Calculated properties

At the r²SCAN level, Pd5Be4P (space group P4/mmm) shows a density of 7.86 g/cm³, a cohesive energy of 4.43 eV/atom and a states at Fermi level of 0.309 per eV per atom.
According to r²SCAN, Ti4V2NiPd (space group Pmmm) has a density of 6.47 g/cm³, an energy above competing phases of 67 meV/atom, a cohesive energy of 4.82 eV/atom and a states at Fermi level of 1.07 per eV per atom.